Computed values

Q: What does DFT-HSE06 give for triclinic Ga7Ti8IrO28 in P1, no. 1?
A: The density is 4.57 g/cm³.

Q: What does DFT-r2SCAN give for tetragonal Co2TiSi in P4/mmm, no. 123?
A: The shear modulus is 91 GPa and the Young's modulus is 236 GPa.

Q: What does r²SCAN+U give for Cs3VMo2(SO4)6 in P-3?
A: The volume is 15.8 Å³/atom.

Task: estimate the r²SCAN+U result for tetragonal SrCu2O4 in P4/mnc, no. 128.
Answer: mean surface energy of the equilibrium shape 0.58 J/m², share of the equilibrium shape on its main form of face 79 %, flatness of the equilibrium shape 1, elongation of the equilibrium shape 2.5, sphericity of the equilibrium shape 0.78 and formation energy of a 5 nm particle -1.282 eV per atom

Task: estimate the DFT-r2SCAN result for monoclinic V3Ge5As in C2, no. 5.
Answer: bulk modulus 139 GPa

Task: estimate the r²SCAN+rVV10 result for Ti2Nb21S43 in R3.
Answer: density 4.41 g/cm³, energy above competing phases 27 meV/atom, cohesive energy 5.58 eV/atom and states at Fermi level 0.42 per eV per atom

Q: What does DFT-r2SCAN give for orthorhombic Sm5NiBi2(100) surface in Pbam, no. 55 (nonmagnetic calculation)?
A: The work function is 2.84 eV.

Task: estimate the DFT-r2SCAN result for pyrite-type palladium diarsenide.
Answer: bulk modulus 122 GPa

Task: estimate the the study of a defect (r²SCAN+rVV10, against HSE06's band edges) result for S-site P in hexagonal ordered InSe0.75S0.25 in P63mc, no. 186.
Answer: defect's formation energy in mid-gap, under the growth that favours it 0.82 eV

Q: What does DFT-r2SCAN give for hexagonal SnGeTeSe in P63mc, no. 186?
A: The net moment is 0.00 μB/atom.

Q: What does DFT-HSE06 give for hexagonal AlNbO3 in P-62m, no. 189?
A: The theoretical band gap is 1.97 eV.

Task: estimate the DFT-r2SCAN result for La3Ir2O in C2/c.
Answer: energy of formation -1.48 eV/atom

Task: estimate the DFT-HSE06 result for orthorhombic Ag2BiF5 in Pnma, no. 62.
Answer: theoretical least direct gap 2.68 eV and density 6.87 g/cm³

Q: What does DFT-r2SCAN give for tetragonal Ti5Hg4 in P4/nmm, no. 129?
A: The largest atomic moment is 0.66 μB, the magnetisation is 0.00 T, the size of the spin polarisation at Fermi level is 0.00 % and the lead of parallel spins over the best other order is -10 meV per magnetic atom.

Q: What does r²SCAN+rVV10 give for monoclinic BiNiFeSbS2 in P21, no. 4?
A: The energy of formation is -0.24 eV/atom.

Task: estimate the DFT-HSE06 result for rhombohedral Ca2Mg2As2Se in R-3m, no. 166.
Answer: theoretical band gap 2.16 eV